Computed values

triclinic intermetallic Ru2Al11Pb in P1, triclinic, long dopant–dopant distance | PET-OMat-S (machine-learned potential) | interaction energy of the pair (negative for attraction) -0.069 eV
monoclinic magnesium mercury selenide MgHg2Se3 in Cm, monoclinic | LDA | energy of formation -0.56 eV/atom